DFT results

We ran SevenNet-0 (machine-learned potential) on Zn replacing Ga (ZnGa) in ordered Ga₀.₄Al₀.₆ (No. 12) (1 in 12) and found that its ΔE_sub is 0.0 eV.

When GaAlSbAs (Cm) is calculated with DFT (LDA) (remark: doubtful: it includes the strain energy of another functional's geometry), the enthalpy of mixing ΔH_mix from the Cm end members GaAlSb₂ and GaAlAs₂ is 12.00 meV atom⁻¹.

When zinc silicon nitride (No. 160) is calculated with DFT-PBE (remark: without LO-TO splitting), the maximum zone-center phonon frequency (no LO-TO splitting) is 985 cm-1.

We ran DFT-PBEsol on Al₂YLaO₆ (No. 123) and found that its atomic volume is 10 Å³/atom.